Computed values

DFT (r2SCAN) run on trigonal Nb3Ru3Sb2As (P3m1) finished: density = 8.83 g/cm³, energy above competing phases = 15 meV/atom, cohesive energy = 5.67 eV/atom
DFT (r2SCAN) run on hexagonal Y3FePd2Al3 (P-62m) finished: density = 5.80 g/cm³, cohesive energy = 4.68 eV/atom, states at Fermi level = 0.601 per eV per atom